{"formula": "SiO2 on Si(001) (model 2)", "case": "Si dangling bond (backed by three Si, a centre of the Pb family) near the interface, 1.2 Å into the Si from interface 2, total charge 0, reaction: Si-H + NH3 → Si-NH2 + H2", "xc": "HISS", "remark": "one path at one site in one model; the bonds that change differ from those named; not checked against measurements", "forward barrier [eV]": 2.21}
{"formula": "a Si dangling bond (backed by three C) near the interface of nitrided SiO2 on the polar faces of 4H-SiC", "case": "0.7 Å into the 4H-SiC from interface 1, the Si face, (0001), of 4H-SiC against nitrided SiO2, total charge 0, reaction: Si• + H2S → Si-SH + H", "xc": "LC-ωPBE", "remark": "one path at one site in one model; the bonds that change differ from those named; not checked against measurements", "forward barrier [eV]": 0.08}